DFT results

r²SCAN+rVV10 predicts that Ca3Bi2O (Cmcm, #63) has a net magnetization of 0.0 μB/atom. DFT (r2SCAN) predicts that KSrP (Pnma) has a volumetric mass density of 2.73 g/cm^3, an energy above the convex hull of competing phases of -57 meV per atom and an energy of cohesion of 2.93 eV atom⁻¹. DFT (r2SCAN) gives VFeP (Pnma, #62) a net magnetization of 0.0 μB/atom. hybrid DFT (HSE06) predicts that delta-tripotassium hexafluoroaluminate has a theoretical band gap Eg of 8.7 eV. a photovoltaic cell's simulation (drift-diffusion, with HSE06's gap and AMSET on r²SCAN's bands) gives antifluorite dimagnesium germanide (Fm-3m, #225) a laser power converter efficiency at a wavelength of 638 nm of 0.373 %, a J–V curve fill factor at a laser wavelength of 638 nm of 32 %, a short-circuit current per unit incident power under 638 nm laser illumination of 281 mA/W and an open-circuit voltage (VOC) at a laser wavelength of 638 nm of 0.04 V. AFQMC on cohesion (with the RPA's size correction) gives MgAl2Se2S2 (R-3m) an AFQMC cohesive energy of 4.182 eV atom⁻¹ and a proportion of the cohesion energy arising from correlation effects of 33 %. derived from the RPA on formation and cohesion (on r²SCAN's orbitals) predicts that Pb3Zn3V2TeO14 (P321) has an E_form(RPA) normalised by the number of O atoms of -2.95 eV. r²SCAN+U predicts that SrNiF4 (Cmc21) (remark: not an altermagnet) has a current spin polarization along the optimal direction of 0.00 %, a maximum altermagnetic spin splitting of 0.00 eV and an average altermagnetic spin splitting of 0.000 eV. DFT (r2SCAN) predicts that La4Ni3Ge (Amm2, #38) has a net magnetization of 0.0 μB/atom. HSE06+D3 gives ZnBe2Te3 (Imm2) a K_HSE06 of 63 GPa, a shear modulus (HSE06) of 38 GPa, a Young's modulus E from the HSE06 hybrid functional of 94 GPa, a B/G of 1.66 and a minimum single-crystal shear modulus G_min of 25.5 GPa. G0W0@r²SCAN (with r²SCAN's spin-orbit coupling added) gives BaIn2Te2S2 (Cccm, #66) a theoretical Eg^dir (G0W0+SOC) of 3.15 eV and a theoretical Eg,dir − Eg (G0W0+SOC) of 0.21 eV. hybrid DFT (HSE06) predicts that CaAgAs (P-62m, #189) has a theoretical band gap Eg of 0.0 eV. DFT (r2SCAN) gives wurtz-stannite Ag2CdSiS4 an average volume per atom of 22 Å³ per atom. r²SCAN+rVV10 predicts that MgSeO3 (Pnma) has a volumetric mass density of 4.48 g/cm^3, an energy above the convex hull of competing phases of 17 meV per atom and an energy of cohesion of 4.43 eV atom⁻¹. DFT (r2SCAN) gives SrPb2SnTe4 (P4/mmm, #123) a volumetric mass density of 6.69 g/cm^3, an energy above the convex hull of competing phases of 17 meV per atom and an energy of cohesion of 3.28 eV atom⁻¹. DFT (r2SCAN) predicts that the (111) surface of ε-Ti2N (P42/mnm) has a workfunction of 4.2 eV. r²SCAN+rVV10 gives CuBeGaSe3 (Cm) a bulk modulus K of 75 GPa. DFT (r2SCAN) gives a (110) slab of NbRhSb (F-43m, #216) a surface energy per unit area of 1.1 J/m^2. DFT (r2SCAN) predicts that Mg2BN2Cl (C2/c) has a formation energy per atom of -1.4 eV atom⁻¹. DFT (r2SCAN) gives Mn2FeSi (F-43m, #216) an average volume per atom of 11 Å³ per atom. DFT (r2SCAN) gives a (012) slab of Ca3Pd6Bi5 (Immm, #71) a surface energy per unit area of 0.6 J/m^2. r²SCAN+rVV10 gives (HPOI3)(AsF6) (Pnma, #62) a theoretical band gap Eg of 2.5 eV. r²SCAN+rVV10 predicts that LiBi (P4/mmm) has a formation energy per atom of -0.4 eV atom⁻¹. DFT (r2SCAN) predicts that a (31-1) slab of CoTi2S4 (C2/m, #12) has a surface energy per unit area of 0.6 J/m^2.